compound	symmetry	case	theory	remark	result
CrB4	Immm	uniaxial [100] strain of +0.8%	DFT-LDA	-	density of states within about 0.2 eV of the Fermi energy 0.106 states/eV per atom; total energy per atom referenced to zero strain 0.643 meV/atom; applied uniaxial stress (σ > 0 for tension) 3.659 GPa
SrAgO2	P4/mmm	-	MACE-MPA-0 (machine-learned potential)	-	compression modulus 82 GPa
ordered Al0.4Sc0.6N	C2/m	-	LC-ωPBE	-	V/N 10 Å³ per atom
Hg6S2Te3Se	P1	-	DFT (PBEsol)	-	formation enthalpy -0.2 eV/atom
Ti2TaW2N5	P3m1	-	DFT (PBEsol)	-	formation enthalpy -1.1 eV/atom
Sn3S2Se4	P3m1	uniaxial [0001] strain of -1%	r2SCAN+D3(BJ)	-	unit-cell parameter a 3.774 Å; c-axis lattice parameter 18.22 Å; density 5.441 g cm⁻³; mean NN distance 2.655 Å; shortest center-to-vertex distance in the Sn coordination polyhedron 2.607 Å; first-shell Sn bond distance (max.) 2.698 Å
ordered Cd0.8Hg0.2Se	I-4m2	-	r2SCAN meta-GGA	-	V/N 29 Å³ per atom
LaAg	Cmcm	-	r2SCAN meta-GGA	-	formation enthalpy -0.3 eV/atom
Sn2Pb3Se6	C2	-	DFT (PBEsol)	-	GH 16.67 GPa; Young's modulus (Voigt–Reuss–Hill average) 42.39 GPa; polycrystalline Poisson's ratio ν (Hill average) 0.271; longitudinal sound velocity vl (polycrystalline) 2.750 km s⁻¹; aggregate shear-wave velocity VS 1.541 km s⁻¹; ΘD (elastic) 166.9 K
BeCdZnS3	Cm	-	DFT (PBEsol)	-	formation enthalpy -0.8 eV/atom
VMoSe2Te2	P-6m2	-	rVV10	-	frequency of the lowest Γ-point optical mode (negative values denote imaginary frequencies) 21.80 1/cm
Cs6B2AsP3	P1	-	MACE-MPA-0 (machine-learned potential)	without LO-TO splitting	top zone-centre optical mode 1095 1/cm